Computed values

r2SCAN predicts that Ga3Hf2Ni (space group Cm) has a bulk modulus of 141 GPa.

r2SCAN predicts that Ge2Li4N6Sr3 (space group C2/m) has a bulk modulus of 92 GPa.

r2SCAN predicts that Al3Nb2Pd (space group P6_3/mmc) has a bulk modulus of 168 GPa.

r2SCAN gives Ba2Pt (space group R-3m) a bulk modulus of 15 GPa.

r2SCAN gives AgSe6Ti3 (space group R-3) a bulk modulus of 45 GPa.

r2SCAN predicts that BiTe3Zr4 (space group Pmmn) has a bulk modulus of 39 GPa.

r2SCAN gives Al5Ni2Sr (space group Immm) a bulk modulus of 84 GPa.

r2SCAN predicts that BaCa2N4U (space group Fmm2) has a bulk modulus of 86 GPa.

r2SCAN+rVV10 predicts that Ba3Zn2P4 (space group C2/m) has a bulk modulus of 52 GPa.

r2SCAN+U gives Ba3Mo4O16Sr (space group P1) a bulk modulus of 65 GPa.

r2SCAN gives Ag3LiO4 (space group P-1) a bulk modulus of 73 GPa.

r2SCAN gives Co3SiU2 (space group P6_3/mmc) a bulk modulus of 185 GPa.